At the BLYP level, Pb4FeRuTa2O12 (space group I4/mmm, tetragonal) (remark: doubtful: it includes the strain energy of another functional's geometry) shows an energy of mixing from Pb2FeTaO6 and Pb2RuTaO6 in the P4/mmm structure of -27.76 meV/atom.